Computed values

When (CH3)3CNH2 on F-precovered Ir(111) (11.6 F/nm²) (periodic surface cell of 1.03 square nanometres) is calculated with optB88-vdW//rev-vdW-DF2 (remark: the same calculation in rev-vdW-DF2 missed its lab check on clean surfaces), the chemisorption or physisorption energy (negative if bound) is -3.53 eV and the E_ads − E_ads(clean surface), positive if weaker is -1.91 eV.
We ran r2SCAN+rVV10 on Pca2₁ HfO2 with 9.38% Si on the cation sites (fully relaxed, single Hf29Si3O64 SQS) (remark: not checked against measurements; the polar phase is strongly distorted; the cell is held, and may deform if free) and found that its tr(ε∞)/3 is 4.59.
We ran transition-state theory on rev-vdW-DF2//r2SCAN+rVV10 on tetrakis(dimethylamido)hafnium adsorbed on a full inhibitor layer of (dimethylamino)trimethylsilane (bound by SiMe3(NMe2) + H* → SiC3H9* + C2H7N; 2.0 per nm²), less one molecule per cell, on beta-Si3N4 (0001) with 6.0 OH and 6.0 NH groups per nm² (1.50 nm² supercell, gas pressure 10 Pa) (remark: not checked against measurements; the slab has a lower form; with estimated vibrations) and found that its log10 of the equilibrium fractional coverage by the intact molecule at 250 °C, ignoring reactions is -5.7.
When CaCd2 in Imma (r²SCAN geometry, a < b < c setting) is calculated with HSE06 + Boltzmann transport with a constant relaxation time (remark: the same calculation in r2SCAN missed its lab check on Hall coefficients for a constant mean free path; a component's sign depends on the scattering that is assumed), the ordinary Hall coefficient R0 at 295 K in a weak field parallel to a (negative for electron-like carriers) is -0.181 ×10⁻¹⁰ m³/C, the initial slope dρ_H/dB of the ordinary Hall resistivity for B ∥ b at 295 K (negative if electron-like) is 2.34 ×10⁻¹⁰ m³/C, the ordinary part of the weak-field Hall coefficient at 295 K for H//c (RH < 0 if electron-like) is 0.371 ×10⁻¹⁰ m³/C and the low-field ordinary Hall constant at 295 K, averaged over field directions (positive if hole-like) is 0.843 ×10⁻¹⁰ m³/C.
When a (001)-cut slab of alpha-PbO2-type TiO2 (Pbcn) with 4 cationic layers and vacuum on both sides (clean slab, indexed to a 4.5 × 5.5 × 4.9 Å bulk cell) is calculated with PBEsol on r2SCAN+rVV10 geometries (remark: not checked against measurements), the surface energy per unit area (mean of both faces) is 1.2 J/m^2 and the absolute difference in E_vac between the top and bottom surfaces is 0.00 eV.
We ran optB88-vdW//rev-vdW-DF2 on Ta(NH)Br4* isomerization to Ta(HBr)NBr3* on ε-TaN(10-11) (N termination) (remark: this method puts whole depositions too far uphill) and found that its reaction energy with each species adsorbed separately is 1.51 eV.
When NaCl-type Ga0.75Sc0.25N with O substituting 12.5% of the anions, charge-balanced by vacancies on 4.17% of the cation sites (fully relaxed, single Ga34Sc12N42O6 SQS) is calculated with r2SCAN+rVV10, the volume per cation is 19.71 Å3.
When Br in place of one Ir atom 0.6 Å below the Si-terminated IrSi(011) surface (axes b < a < c, Br relaxes off the site) is calculated with RPBE on rescaled rev-vdW-DF2 geometries (remark: the same calculation in rev-vdW-DF2 missed its lab check on pure metals; metastable, as the impurity lies lower away from the site), the reaction energy for substituting Br for Ir, consuming HBr(g) and yielding ½ H2(g) and Ir(s) is 0.64 eV.
We ran RPBE//r2SCAN+rVV10 on the Cl/O/Ru(0001) coadsorption system (4.0 Cl/nm² added to 1/4 ML of hcp-site O in a 2×2 pattern) (in-plane supercell area: 1.01 nm2) (remark: a rebuilt layer, which a real surface needn't reach; r2SCAN+rVV10 missed its lab check on level shifts) and found that its Φ is 5.02 eV and its change in work function from the unmodified surface is 0.02 eV.
We ran PBE0-D3(BJ)//ωB97X-D3(BJ) on dissociative electron ionisation of an isolated C2H5F molecule into C2H5⁺, atomic fluorine and 2 outgoing electrons (parent molecule: fluoroethane) and found that its thermodynamic threshold energy at 0 K is 12.85 eV.
When the gas-phase reaction InI3 + H2O → InI2(OH) + HI is calculated with ωB97M(2)//PBE0-D3(BJ) (remark: not checked against measurements), the ΔH(298 K) of reaction is 111.6 kJ mol⁻¹.
When wurtzite AlN with C on 4.17% of the anion sites and O on 4.17% of the anion sites (stress-free, Al48C2N44O2 cell) is calculated with HSE06 hybrid DFT (remark: the same calculation in r2SCAN+rVV10 missed its lab check), the εxx^∞ (x ⊥ c) is 4.18 and the ε∞ (E ∥ c) is 4.37.
We ran detailed balance with unit sticking on optB88-vdW//rev-vdW-DF2 on SiCl2 adspecies on the Si termination of C54 TiSi2(111) (remark: the same calculation in rev-vdW-DF2 missed its lab check on binding energies) and found that its log10 of the rate constant for desorption in s⁻¹ at 200 °C is -2.7, its log10 of the rate constant for desorption in s⁻¹ at 300 °C is 0.6 and its log10 of the rate constant for desorption in s⁻¹ at 400 °C is 2.9.
When gaseous HfCl(NMe2)3 (name: chlorotris(dimethylamido)hafnium) is calculated with ωB97M-V//ωB97X-D3(BJ), the N 2p contribution to the orbital from which the electron is removed in vertical ionisation is 67 %, the H 1s contribution to the orbital from which the electron is removed in vertical ionisation is 17 %, the Hf 5d contribution to the orbital from which the electron is removed in vertical ionisation is 8 % and the RMS radius of the vertically ionized orbital is 1.6 angstrom.
We ran binary-encounter-Bethe (BEB) theory on Hartree-Fock orbitals with an ωB97M-V threshold on gaseous AsHBr2 (name: dibromoarsine) (remark: not checked against measurements) and found that its Maxwellian-averaged ionization rate coefficient at an electron temperature of 2 eV is 3.7e-16 m³/s, its Maxwellian-averaged ionization rate coefficient at an electron temperature of 3 eV is 3.1e-15 m³/s, its Maxwellian-averaged ionization rate coefficient at an electron temperature of 5 eV is 2e-14 m³/s and its Maxwellian-averaged ionization rate coefficient at an electron temperature of 10 eV is 9.6e-14 m³/s.
When the gas-phase electron-impact dissociative ionization InH(NH2)2 + e⁻ → H⁺ + In(NH2)2 + 2e⁻ is calculated with B2GP-PLYP-D3(BJ)//ωB97X-D3(BJ) (remark: not checked against measurements), the thermodynamic threshold energy at 0 K is 16.51 eV.